Simulation summary

We ran DFT (r2SCAN) on O-doped AlAs (F-43m, 6.25% of As sites substituted, 1.4×10²¹ cm⁻³) (neutral impurities periodically arranged on sites of 3m symmetry, undoped crystal's r2SCAN cell dimensions, no spin-orbit interaction) (remark: not checked against measurements) and found that its atom-projected weight of O at the conduction band edge EC is 0.7 % and its exchange splitting of the conduction band minimum (minority minus majority spin) is 0.055 eV.
When GaAlAs2:O (P-4m2, [O] = 3.4×10²⁰ cm⁻³, 1.56% of As sites) (ordered alloy, periodic array of neutral dopants, at the undoped r2SCAN lattice, site symmetry mm2, no spin-orbit coupling) is calculated with TASK on r2SCAN geometries (remark: not checked against measurements; another form is close in energy, and other methods may prefer it), the atom-projected weight of O at the conduction band edge EC is 0.5 % and the exchange splitting of the conduction band minimum (minority minus majority spin) is -0.111 eV.
We ran TASK on r2SCAN geometries on bulk GaP (F-43m) in which 1.56% of the phosphorus sites are occupied by oxygen (impurity density 3.9×10²⁰ cm⁻³) (neutral dopants on a regular lattice, r2SCAN cell of the dopant-free crystal, SOC off) (remark: not checked against measurements) and found that its atom-projected weight of O at the conduction band edge EC is 0.2 % and its exchange splitting of the conduction band minimum (minority minus majority spin) is 0.022 eV.
When O-doped GaP (F-43m, 6.25% of P sites substituted, 1.5×10²¹ cm⁻³) (neutral dopants on a regular lattice, r2SCAN cell of the dopant-free crystal, SOC off) is calculated with HSE06 on r2SCAN geometries (remark: not checked against measurements), the atom-projected weight of O at the conduction band edge EC is 0.4 % and the exchange splitting of the conduction band minimum (minority minus majority spin) is 0.031 eV.